Simulation summary

Within hybrid DFT (HSE06), W16AgAu (C2/m) (remark: doubtful: it includes the strain energy of another functional's geometry) is found to have a formation enthalpy of 0.31 eV/atom.

CdScRhPt (F-43m) was studied in LAK, where its formation enthalpy equals -0.81 eV/atom.